Calculated properties

LiAl2IO6 (R3, #146) | HSE06 | V/N 10 Å^3/atom
defect chalcopyrite CdAl2Te4 | r2SCAN | V/N 33 Å^3/atom
Hf4NbVSe6Te6 (P1) | r2SCAN+rVV10 | ΔH_f -1.0 eV atom⁻¹
Ba2CdSe2F2 (P-4m2) | PET-MAD-S 1.6 (machine-learned potential) | elastic stiffness constant C44 31.19 GPa | ν_VRH 0.270 | longitudinal acoustic velocity (polycrystalline average) 3.797 km s⁻¹ | transverse sound velocity v_t of the polycrystalline aggregate 2.130 km s⁻¹ | Debye characteristic temperature from elastic data 241.0 K
MnFe3Co3 (Fmm2, #42), uniaxially strained by +1.2% along [010] | PBEsol+DMFT | largest long-lived d-shell local moment in the paramagnetic state 2.951 Bohr magnetons | maximum short-time (τ = 0) d-shell moment 3.289 Bohr magnetons
VNi (P4/mmm, #123) | PET-OMat-S (machine-learned potential) | bulk modulus 193 GPa
In2Zr2Se3S3 (Pm), +3% biaxial strain in the (001) plane, other dimensions held | LDA | calculated E_g 0.0 eV
Mo2Ru3 (P3m1, #156), 4 GPa | r2SCAN | density of electronic states g(E) within roughly 0.2 eV on either side of the Fermi level 0.869 states/eV per atom
La2Ni3ZnSb4 (P-4m2, #115), uniaxial ε_[110] = +1%, ε_⊥ = 0 | AM05 (remark: doubtful: the average over energy may be far from the value at the Fermi level itself, and can even change the other way) | density of electronic states g(E) within roughly 0.2 eV on either side of the Fermi level 0.407 states/eV per atom
Ba2Pd3O5 (Cmmm), at 20 GPa | LAK | density of electronic states g(E) within roughly 0.2 eV on either side of the Fermi level 0.422 states/eV per atom
TiNiAl4 (P2/c, #13) | SevenNet-0 (machine-learned potential) | relative energy E_rel (reference: F222 ordering) -83.98 meV per atom
Ru4Pt3 (I4/mmm, #139) | PET-OMat-S (machine-learned potential) (remark: without LO-TO splitting) | highest phonon wavenumber at q = 0 (without LO–TO splitting) 241 cm-1
MgRhCo2C (P4/mmm, #123) | PBEsol+DMFT | calculated E_g 0.0 eV
BeZnTe2 (P-4m2, #115) | HSE06@PBE | calculated E_g 2.4 eV
RuCoPt2Al6 (P3m1, #156) | HSE12 | density of electronic states g(E) within roughly 0.2 eV on either side of the Fermi level 0.421 states/eV per atom
Ga4Al3N3As4 (Imm2, #44) | HSE06 | calculated smallest valence-to-conduction band gap at the same k-point 0.701 eV
Cd5MnPt6 (Immm, #71) | r2SCAN | net spin moment 0.4 μ_B/atom
Ra4SrTe5 (R-3m, #166), fixed Ba4SrTe5 cell | PBEsol | hole conductivity effective mass (directional harmonic mean) 0.428 m_e
Hf2TiNiSi4 (Pmm2) | MS2 | density of electronic states g(E) within roughly 0.2 eV on either side of the Fermi level 0.436 states/eV per atom
Sc2BC2 (I4/mmm, #139), under biaxial strain of +0.75% in the (001) plane | MACE-MPA-0 (machine-learned potential) | strain energy 1.573 meV per atom | mean in-plane normal stress in the tension-positive convention 2.824 GPa
Ni4Cu3Zn (I4/mmm) | MACE-MPA-0 (machine-learned potential) | V/N 12 Å^3/atom
gamma-brass Cu9In4, 2.5 GPa | r2SCAN | V/N 14 Å^3/atom
Fe2PtAlC (P4/mmm, #123) | LDA (remark: doubtful) | shear modulus (VRH average) 86.99 GPa | aggregate Young's modulus Y (VRH) 233.3 GPa | elastic stiffness constant C11 438.3 GPa | elastic stiffness constant C12 206.7 GPa | elastic stiffness constant C13 127.4 GPa | elastic stiffness constant C33 415.2 GPa
CoFe7B4 (Amm2, #38), 12 GPa | PBEsol | V/N 8 Å^3/atom
RuW3C2N2 (P3m1, #156) | r2SCAN | ΔH_f 0.0 eV atom⁻¹
CdCr2TiO6 (R3, #146) | r2SCAN | Debye characteristic temperature from elastic data 594.5 K
Cu3As2O8 (P-1, #2) | r2SCAN (remark: not the ground state) | ΔH_f -1.1 eV atom⁻¹ [measured: Cu3As2O8 (P21/c): formation enthalpy = -1522.6 kJ/mol (298 K)]
MgCd2Te3 (C222), C222 order with 27% unlike pairs | PBEsol | ΔH_f -0.4 eV atom⁻¹
Y3Ni2MnAl3 (P-62m, #189) | SevenNet-0 (machine-learned potential) | bulk modulus 77 GPa
Ca6Bi2O (Fm-3m, #225) | HSE06 | density of electronic states g(E) within roughly 0.2 eV on either side of the Fermi level 0.603 states/eV per atom
IrSnSe4 (P2/m, #10) | BEEF-vdW | density of electronic states g(E) within roughly 0.2 eV on either side of the Fermi level 0.482 states/eV per atom
Rb2CaMn2Te4 (C2/m, #12) | HSE06 | calculated smallest valence-to-conduction band gap at the same k-point 2.867 eV | highest spin moment of any atom 4.428 Bohr magnetons